DFT results

HSEsol predicts that LaAl2In3Te6 (Cm) (remark: doubtful: it includes the strain energy of another functional's geometry) has a ΔH_mix relative to LaInTe₂ (R3m) and AlInTe₂ (R3m) of 45.52 meV/atom.